First-principles data

crystal, system, functional, remark, "energy of the transition state less that on the clean surface, both relative to the gas [eV]"
"*CH₃CH₂I → *CH₂CH₂I + *H on N(CH₃)₂*-precovered Mo(110), 4.5 N(CH₃)₂* nm⁻²", surface cell area 1.12 nm², RPBE//rev-vdW-DF2, "the layer rearranges into a higher form than its reference, and a lower one may exist; a lower path, on which other bonds change too, may exist; the clean surface's value is doubtful; a reactant or product has no intact minimum", 2.19
reaction Rh(cod)(Cp)* → Rh(cyclo[CCH2CH2CHCHCH2CH2CH])(Cp)* + H* on Rh(211) precovered with 7.9 NH per nm², "1.78 nm² cell, cod: 1,5-cyclooctadiene", optB88-vdW//rev-vdW-DF2, the same calculation in rev-vdW-DF2 missed its lab check on clean surfaces' barriers; it binds differently on the clean surface, 2.86
reaction chd* → cyclo[CH2CHCHCHCHCH]* + H* on Ru(0001) precovered with 0.6 cymene per nm², "1.59 nm² cell, chd: 1,3-cyclohexadiene, cymene: p-cymene", optB88-vdW//rev-vdW-DF2, the same calculation in rev-vdW-DF2 missed its lab check on clean surfaces' barriers; the clean surface's cell may differ in width, 0.21
elementary step N₂H₄(ad) → NH₂NH(ad) + H(ad) on acac-modified Ir(211) (ligand density 1.6 nm⁻²), "1.82 nm² cell, acac: acetylacetonate", RPBE//rev-vdW-DF2, the layer has a lower arrangement that the search missed; the layer rearranges into a lower form than its reference; the search may have missed a lower arrangement of the layer; the clean surface's cell may differ in width, -0.15
reaction Al(N(CH3)2)3* → Al(N(CH3)2)2* + N(CH3)2* on Al/Ni-terminated NiAl(110) precovered with 4.3 N(CH3)2 per nm², surface cell area 1.64 nm², r2SCAN+rVV10//rev-vdW-DF2, "the same calculation in rev-vdW-DF2 missed its lab check on clean surfaces' barriers; the barrier may be far too high, as the path may not begin at the reactant's lowest pose; the saddle has no imaginary mode on a rigid slab; the layer rearranges into a higher form than its reference, and a lower one may exist; the search may have missed a lower arrangement of the layer; it binds differently on the clean surface", 3.50
reaction TiCpCl3* + H* → TiCl3* + CpH* on Si-terminated C54-TiSi2(111) precovered with 13.9 H per nm², surface cell area 1.36 nm², optB88-vdW//rev-vdW-DF2, "the same calculation in rev-vdW-DF2 missed its lab check on clean surfaces' barriers; the barrier may be too high, as the path starts above the reactants' lowest state; the surface itself rearranges; the layer rearranges into a higher form than its reference, and a lower one may exist; may include a further rebuilding of the surface; the clean surface's value is doubtful; only an estimate, as no saddle converged; further bonds break past the saddle", 2.31
the reaction MoBr4* → MoBr3* + Br* on Si-terminated Mo3Si(110) precovered with 7.4 Cl per nm², 1.35 nm² cell, optB88-vdW//rev-vdW-DF2, "the same calculation in rev-vdW-DF2 missed its lab check on clean surfaces' barriers; the layer rearranges into a higher form than its reference, and a lower one may exist; it binds differently on the clean surface", 2.63
the reaction SiH2I2* → SiH2I* + I* on Si-terminated CoSi2(111) precovered with 0.7 iPr-dad per nm², "1.49 nm² cell, iPr-dad: 1,4-diisopropyl-1,4-diazabutadiene", rev-vdW-DF2, this method missed its lab check on clean surfaces' barriers; DFT didn't follow the whole path; the clean surface's cell may differ in width, 0.13
the reaction Co(iPr-amd)2* → Co(CH3CH(CH3)NC(CH3)NC(CH3)CH3)(iPr-amd)* + H* on Co/Si-terminated CoSi(100) precovered with 5.1 Cl per nm², "1.56 nm² cell, iPr-amd: N,N'-diisopropylacetamidinate", RPBE//rev-vdW-DF2, "may be bound too weakly, as this method favours another spin; it binds differently on the clean surface", 1.73
Si₃H₈* + F* → SiH₃SiH₂SiH₂* + HF* on Si-terminated NbSi₂(101̄2) with a F precoverage of 16.3 per nm², surface cell area 1.53 nm², r2SCAN+rVV10//rev-vdW-DF2, the same calculation in rev-vdW-DF2 missed its lab check on clean surfaces' barriers; the layer has a lower arrangement that the search missed; the surface itself rearranges; the layer rearranges into a lower form than its reference; may include a further rebuilding of the surface; it binds differently on the clean surface; the clean surface's value is doubtful, 1.58
reaction Si3H8* → SiH3SiH2* + SiH3* on Si-terminated MnP-type RhSi(011) (axes b < a < c) precovered with 10.1 F per nm², surface cell area 1.58 nm², r2SCAN+rVV10//rev-vdW-DF2, "the same calculation in rev-vdW-DF2 missed its lab check on clean surfaces' barriers; the layer has a lower arrangement that the search missed; the surface itself rearranges; counts from the reactant's rearranged layer; the top may be too high, as its layer is in a higher form than the reactant's; may include a further rebuilding of the surface; only an estimate, as no saddle converged; it binds differently on the clean surface; the clean surface's value is doubtful", 0.80